Computed values

* ordered Hf₀.₅Zr₀.₅O₂ in Pc, Ti–La complex (Ti_Hf–La_Zr), polar orthorhombic phase, Hf and Zr in alternate (001) planes, charge 0, spin 1/2, about C1 symmetry, nucleus: Zr with 7 O at 2.03 to 2.29 Å, 2.17 Å from the atom with the most spin: HSE06 (remark: a lower, rearranged state exists; the isotropic part is numerically unsure by about 3 MHz; the isotropic part lacks core polarization) ⁹¹Zr hyperfine interaction tensor eigenvalue closest to zero 12.2 MHz, ⁹¹Zr hyperfine interaction tensor eigenvalue of second-largest magnitude 13.6 MHz, largest-magnitude principal value of the ⁹¹Zr hyperfine tensor 13.9 MHz
* O₄SiZr in I4₁/amd, H–H complex (Hᵢ–Hᵢ), charge -1, spin 1/2, about C1 symmetry, nucleus: Zr with 8 O at 2.15 to 2.30 Å and 2 H at 2.29 to 2.46 Å, 3.63 Å from the atom with the most spin: HSE06 (remark: hardly checked against measurements for such a metal; this charge is never the stable one; much of the isotropic part may be the PAW potential's error; the isotropic part is numerically unsure by about 3 MHz; the orbital term is left out, and may be large; the isotropic part lacks core polarization) ⁹¹Zr hyperfine interaction tensor eigenvalue closest to zero 8.99 MHz, ⁹¹Zr hyperfine interaction tensor eigenvalue of second-largest magnitude 11.6 MHz, largest-magnitude principal value of the ⁹¹Zr hyperfine tensor 22.2 MHz
* monoclinic ZrO2 in P21/c, Ca on Zr's site next to Ta on Zr's site, charge 0, spin 1/2, about C1 symmetry, nucleus: Zr with 7 O at 2.07 to 2.22 Å, 2.22 Å from the atom with the most spin: HSE06 (remark: this charge is never the stable one; the isotropic part is numerically unsure by about 3 MHz; the isotropic part lacks core polarization) ⁹¹Zr hyperfine interaction tensor eigenvalue closest to zero 9.34 MHz, ⁹¹Zr hyperfine interaction tensor eigenvalue of second-largest magnitude 10.1 MHz, largest-magnitude principal value of the ⁹¹Zr hyperfine tensor 11.1 MHz
* HfO₂ in Pca2₁, Zr–Si complex (Zr_Hf–Si_Hf), charge -1, spin 1/2, about C1 symmetry, nucleus: Zr with 7 O at 2.06 to 2.26 Å, part of the defect, 3.26 Å from the atom with the most spin: HSE06 (remark: the isotropic part is numerically unsure by about 3 MHz; the electron may be partly the host's own; the isotropic part lacks core polarization) ⁹¹Zr hyperfine interaction tensor eigenvalue closest to zero 1.75 MHz, ⁹¹Zr hyperfine interaction tensor eigenvalue of second-largest magnitude 2.00 MHz, largest-magnitude principal value of the ⁹¹Zr hyperfine tensor 2.28 MHz
* AlN, Zr–Si complex (Zr_Al–Si_Al), charge 0, spin 1, about C1 symmetry, nucleus: Zr with 5 N at 2.12 to 2.67 Å, part of the defect and with the most spin: HSE06 (remark: hardly checked against measurements for such a metal; much of the isotropic part may be the PAW potential's error; the isotropic part is numerically unsure by about 3 MHz; the orbital term is left out, and may be large; the isotropic part lacks core polarization) ⁹¹Zr hyperfine interaction tensor eigenvalue closest to zero 53.4 MHz, ⁹¹Zr hyperfine interaction tensor eigenvalue of second-largest magnitude 70.4 MHz, largest-magnitude principal value of the ⁹¹Zr hyperfine tensor 73.9 MHz